Computed values

Q: What does HSE06 ΔSCF on r2SCAN geometries give for a Ga atom occupying a Si lattice site next to a missing C atom (Ga_{Si}–v_{C}) in 4H-silicon carbide (P6_3mc) (4H polytype, charge -1, on the C site with 4 Si at 1.89 Å and the Si site with 4 C at 1.89 to 1.90 Å, atom: C with 3 Si at 1.85 to 1.89 Å and 1 Ga at 2.08 Å, 2.1 Å from the defect) (remark: such values missed their lab check)?
A: The C 1s XPS chemical shift vs. the equivalent site in the defect-free crystal is -0.66 eV and the C 1s binding energy minus its site-averaged value in the defect-free lattice is -0.64 eV.

Q: What does RPBE on rescaled r2SCAN geometries give for a free-standing 1.31 nm thick (110) film of Ru2Al3 (I4/mmm) (6 atomic layers, 300 K, current along [1-10]) (remark: not checked against measurements)?
A: The ballistic electrical conductance per unit transverse length is 8.16 G₀/nm, the ballistic conductance per unit cross-sectional area is 0.478 ×10¹⁵ S/m², the ballistic G/A as a fraction of the bulk value is 0.954 and the conductivity relative to bulk at the same constant relaxation time is 0.602.